{"formula": "monoclinic Ca2SrBa3F6", "sg": "No. 12", "xc": "r²SCAN+SOC", "E_mix (ref. BaCaF2 and BaSrF2, both R-3m) [meV atom⁻¹]": 1.923}